- La7GdO12 (011) [I212121], LaO2-terminated, with O, 2 La, O, LaO2 and La4O6 beneath, from the bulk band edges: HSE06 hybrid DFT VBM depth below vacuum 5.12 eV
- L21 Fe2CrSi (100), terminated by 2 Fe, with CrSi beneath and, on the other side, CrSi-terminated, with 2 Fe beneath: r2SCAN meta-GGA average surface energy of the two slab faces 2.41 J m-2, average of the principal surface stresses (mean of both faces, tension positive) 3.4 N/m
- C5H5CoN5O3 [P-1], (010) surface, ending in N over H: r2SCAN+rVV10 computed surface band gap 1.33 eV
- V12O29 [C2/m]: r2SCAN meta-GGA volume 12.1 A^3/atom
- CaF2 [Fm-3m], O on F's site next to interstitial F: PBE0 (-1/0) CTL above the VBM 4.27 eV
- La2RhAl4Ge2 [I4/mmm], (001) surface, ending in La over Ge: r2SCAN meta-GGA half the trace of the surface stress tensor (tensile positive) 0.0 N/m
- half-Heusler ScNiBi [F-43m], (100) surface, ending in Ni over ScBi: r2SCAN meta-GGA work function φ 3.47 eV
- YBiO4 [P2/c], excess electron self-trapped as a small polaron: r2SCAN meta-GGA (remark: no self-trapped carrier was found) trapping energy 0.00 eV